DFT results

At the ωB97M-V//ωB97X-D3(BJ) level, the reaction CHF2CF2(g) + e⁻ → CHF2⁺(g) + CF2⁻(g) + e⁻ (parent molecule: 1,1,2,2-tetrafluoroethyl radical) (remark: not checked against measurements) shows a thermodynamic threshold (T = 0 K) of 10.70 eV. According to PBEsol, TiO2 with a rutile-type crystal structure ((100) film at -1% biaxial strain, space group Pnnm, the ideal rutile cell's axes) (remark: the same calculation in PBEsol on the r2SCAN+rVV10 structure missed its lab check; its symmetry isn't settled) has a high-frequency dielectric constant along a of 7.36, a b-axis optical permittivity of 7.20 and an electronic (ion-clamped) permittivity along c of 8.82.